The (010) surface of Sc2Te3 (Immm) (14.4 Å film) was studied in DFT-HSE06, where its electron affinity equals 4.2 eV. a (001)-oriented cadmium(II) telluride surface (Pnma, orthorhombic) (15.3 Å film) was studied in DFT-HSE06, where its electron affinity equals 3.8 eV. In experiments on CdTe (F-43m), the electron affinity is 4.5 eV (300 K).